DFT results

1. CuBTeSe (space group Cc): SevenNet-l3i5 (machine-learned potential) shear modulus (Hill average) 27.19 GPa, Young's modulus (Hill average) 70.85 GPa, Poisson's ratio (Hill average) 0.303, longitudinal speed of sound in a polycrystal 4.004 km/s, transverse speed of sound in a polycrystal 2.129 km/s, elastic Debye temperature 263.4 K